First-principles data

A slab cut parallel to the (100) plane of WNb (around 10 angstroms thick, outermost niobium swapped out for rhenium) was studied in PBE, where its density of electronic states g(E) within roughly 0.2 eV on either side of the Fermi level equals 1.151 states/eV per atom.

Within SCAN, the ordered Ta₀.₅Nb₀.₅As₀.₅P₀.₅(010) surface (Pc, No. 7) (14.3 Å slab) (remark: doubtful: it includes the strain energy of another functional's geometry) is found to have a surface energy of 2.09 J/m2.

As measured, GeTe (R3m) has a = 4.17, c = 10.71 Å (rhombohedral). Within PBEsol, alpha-germanium telluride is found to have an a-axis length of 4.158 Å and a unit cell dimension c of 10.51 Å.

Within PBE, a neutral interstitial Li atom (Liᵢ) in WCr₃O₈ (Cmmm, No. 65) (24-atom cell, μi = μi(pure element)) (remark: doubtful: it includes the strain energy of another functional's geometry) is found to have an E_form of -1.38 eV.

Cu at the Hg position (Cu_Hg) (next to 1 Se and 3 Te) in ordered HgSe₀.₅Te₀.₅ (R3m, No. 160) (substitution level 1/14) was studied in PET-OMAD-S (machine-learned potential), where its substitutional energy equals 0.28 eV.

Within HSE06, ordered W₀.₅Mo₀.₅SeTe (P-6m2, No. 187) is found to have a calculated largest Eg near the Fermi energy of 0.586 eV and a calculated HOMO-LUMO gap of 0.586 eV.

In the lab, SiO2 (phase not stated) shows a mean surface energy of 0.2577 J/m² (powder, filler surface in air, sum of dispersion and polar components, gravimetric wetting measurement). the rutile-type silica(100) surface (12.7 Å slab) was studied in PET-MAD-S 1.6 (machine-learned potential), where its surface energy equals 1.27 J/m2.

ordered Hf₀.₅Zr₀.₅PCl (Pm, No. 6) was studied in PBE+D3(BJ), where its lowest optical-branch frequency at the BZ center (negative for an imaginary mode) equals 91.04 1/cm.